Calculated properties

Q: What does rSCAN give for Zr₂GeAsTe₂ in No. 115?
A: The density of states within about 0.2 eV of the Fermi level is 0.306 states/eV per atom.

Q: What does HSE06+D3(BJ) give for KrF₂ in No. 225 (pressure: 4 GPa) (remark: doubtful: a missing or small moment may come from starting with too little spin, or none)?
A: The density of states within about 0.2 eV of the Fermi level is 1.995 states/eV per atom, the mean Fermi velocity is 1.658 10⁵ m/s and the enthalpy relative to the I4/mmm structure is 1240 meV/atom.

Task: estimate the WC result for calcium cobalt platinum silicide (CaCoPtSi₂) in No. 119.
Answer: density of states within about 0.2 eV of the Fermi level 0.504 states/eV per atom, spin polarisation near the Fermi level 13.67 % and largest spin moment on one atom 0.554 μB

Task: estimate the PBEsol result for the Ta-Ti compound TaTi in No. 129 (biaxial ε_∥ = -1.5%, (100) plane).
Answer: density of states within about 0.2 eV of the Fermi level 1.802 states/eV per atom, mean Fermi velocity 3.357 10⁵ m/s, energy relative to the unstrained cell 4.864 meV/atom and mean in-plane stress, positive in tension -2.555 GPa

Task: estimate the PBEsol result for gold silver arsenide (Au₂Ag₆As) in No. 71 (fixed Au₂Ag₆Sb cell) (remark: doubtful).
Answer: density of states within about 0.2 eV of the Fermi level 0.331 states/eV per atom

Task: estimate the PBEsol result for zirconium titanium palladium silicide (ZrTiPd₂Si₄) in No. 6 (biaxial ε_∥ = +0.75%, (001) plane).
Answer: density of states within about 0.2 eV of the Fermi level 0.408 states/eV per atom, energy relative to the unstrained cell 0.917 meV/atom and mean in-plane stress, positive in tension 1.331 GPa

Task: estimate the rMS-RPBEl result for CuGePS in No. 160 (shear strain of +1.5% between the [0001] and [11̄00] directions).
Answer: density of states within about 0.2 eV of the Fermi level 0.043 states/eV per atom

Task: estimate the HSE03 result for nickel copper selenide (Ni₂CuSe₆) in No. 12.
Answer: density of states within about 0.2 eV of the Fermi level 0.375 states/eV per atom

Task: estimate the MVS result for hafnium vanadium carbide (HfV₂C₂) in No. 166 (+1.5% [112̄0] uniaxial strain).
Answer: density of states within about 0.2 eV of the Fermi level 0.400 states/eV per atom

Q: What does HSE06 give for the Fe-Zn-Ga compound Fe₄ZnGa₃ in No. 166 (-0.8% [11̄00] uniaxial strain)?
A: The density of states within about 0.2 eV of the Fermi level is 0.252 states/eV per atom, the spin polarisation near the Fermi level is -27.04 % and the largest spin moment on one atom is 2.678 μB.

Task: estimate the r2SCAN+rVV10 result for the Hf-Rh-Cu-Al compound Hf₂RhCu₃Al₂ in No. 156.
Answer: density of states within about 0.2 eV of the Fermi level 0.456 states/eV per atom

Task: estimate the rSCAN result for CsCl-type YPd.
Answer: density of states within about 0.2 eV of the Fermi level 0.556 states/eV per atom and mean Fermi velocity 7.854 10⁵ m/s

Q: What does LDA give for Au in No. 225 (-1.2% [110] uniaxial strain)?
A: The density of states within about 0.2 eV of the Fermi level is 0.281 states/eV per atom and the mean Fermi velocity is 13.47 10⁵ m/s.

Task: estimate the r2SCAN result for the Ni-Ag-Sn compound Ni₂AgSn in No. 40 (pressure: 8 GPa).
Answer: density of states within about 0.2 eV of the Fermi level 0.574 states/eV per atom

Task: estimate the LDA (VWN) result for the Ta-Ru-Co-Ga compound TaRuCoGa in No. 216.
Answer: density of states within about 0.2 eV of the Fermi level 0.710 states/eV per atom, mean Fermi velocity 2.536 10⁵ m/s, spin polarisation near the Fermi level 23.00 % and largest spin moment on one atom 0.580 μB

Q: What does AM05 give for Au2CuSn in Fm-3m?
A: The density of states within about 0.2 eV of the Fermi level is 0.256 states/eV per atom and the mean Fermi velocity is 9.540 10⁵ m/s.

Task: estimate the PBEsol result for the Y-Ga compound YGa₃ in No. 221 (fixed YPt₃ cell).
Answer: density of states within about 0.2 eV of the Fermi level 0.361 states/eV per atom and mean Fermi velocity 8.086 10⁵ m/s

Q: What does HSE06 give for the Sr-Au-Ga compound SrAuGa₆ in No. 123?
A: The density of states within about 0.2 eV of the Fermi level is 0.216 states/eV per atom.

Task: estimate the r2SCAN+rVV10 result for SnSi₄C₃Ge₂ in No. 44 ((100) plane strained biaxially by +1%, remaining dimensions unchanged).
Answer: density of states within about 0.2 eV of the Fermi level 0.144 states/eV per atom, energy relative to the unstrained cell 1.093 meV/atom and mean in-plane stress, positive in tension 1.182 GPa

Q: What does PBEsol give for the Sr-Ni-Pd-Sn compound SrNiPdSn₂ in No. 129?
A: The density of states within about 0.2 eV of the Fermi level is 0.542 states/eV per atom.

Task: estimate the r2SCAN result for the Ti-Co-Mg compound Ti₂Co₃Mg₂ in No. 160.
Answer: density of states within about 0.2 eV of the Fermi level 0.585 states/eV per atom, spin polarisation near the Fermi level 1.77 % and largest spin moment on one atom 1.629 μB

Task: estimate the mTASK result for scandium chromium carbide (ScCr₄C₄) in No. 87 (pressure: 2 GPa).
Answer: density of states within about 0.2 eV of the Fermi level 0.670 states/eV per atom

Q: What does r2SCAN+D3(BJ)-ATM+SOC give for YPd4Cu2Si in R-3m (+0.75% biaxial strain in the (0001) plane)?
A: The density of states within about 0.2 eV of the Fermi level is 0.444 states/eV per atom, the energy relative to the unstrained cell is 1.195 meV/atom and the mean in-plane stress, positive in tension is 1.694 GPa.

Task: estimate the HSE06 result for La2RhIn4Ge2 in I4/mmm.
Answer: density of states within about 0.2 eV of the Fermi level 0.321 states/eV per atom